Crystal; Symmetry; System; Theory; Remark; Result
YAgSnTe3(110) slab; P21/m; 7.6 Å thick film; GGA-PBEsol; -; E_surf 0.39 J m-2
Hf3Ti2W3C4; P3m1; neutral C interstitial, 48-atom cell, from the pure elements; HSE; doubtful: it includes the strain energy of another functional's geometry; E_f -3.04 eV
Ti2GaC; R-3m; neutral antisite Ti on the Ga sublattice (Ti_Ga), 28-atom supercell, elemental reference states; BEEF-vdW; doubtful: it includes the strain energy of another functional's geometry; E_f 1.51 eV
MgSc2B6; -; (10-10) thin film, t_film ≈ 14 Å, surface ∥ parent {11-20}_hex, Zr replacing the outermost Sc; HSE; -; calculated bandgap 0.00 eV
In4NP3; Amm2; neutral In vacancy (next to 4 P), 32-atom cell, from the pure elements; r²SCAN; -; E_f 2.10 eV
β-diniobium carbide(11-20) slab; -; 8.1 Å thick film; HISS; -; N(E) within ~0.2 eV of EF 0.433 states/eV per atom
Zn6S2SeTe3; Cm; -; DD-PBE0+SOC; -; "calculated maximum gap around the Fermi energy 1.436 eV; calculated occupied-unoccupied gap 1.436 eV"
Ti2Pt9In; P4/mmm; neutral vacant Pt site (Va_Pt) (site 3 of 4), 24-atom simulation cell; r²SCAN; -; "avg. 1NN radial relaxation around the defect (+ outward, − inward) -0.042 Å; largest host-atom relaxation distance 0.077 Å"